WC predicts that tetragonal Rb₅NaO₂Te (space group P4/mmm, #123) has a conduction-band effective mass of 0.35 m₀.
PBEsol predicts that orthorhombic K₂PdSe₂ (space group Cmc2₁, #36) has a conduction-band effective mass of 0.60 m₀.
LDA predicts that YBiO2Se (space group Cmcm) has a conduction-band effective mass of 0.53 m₀.
MS-PBEl predicts that Rb2SeO2F4 (space group I4/mmm) has a conduction-band effective mass of 1.28 m₀.
mBEEF predicts that LaYSe3 (space group Pnma) has a conduction-band effective mass of 1.81 m₀.
PBEsol predicts that CdZn3Sn2O8 (space group R-3m) (remark: doubtful: the gap is so narrow that the bands may be inverted) has a conduction-band effective mass of 0.16 m₀.
mTASK gives monoclinic ScGe₂InSeS₄ (space group Cm, #8) a conduction-band effective mass of 0.44 m₀.
TASK predicts that tetragonal Cu₂ZnBr₄ (space group P4̄2m, #111) has a conduction-band effective mass of 0.35 m₀.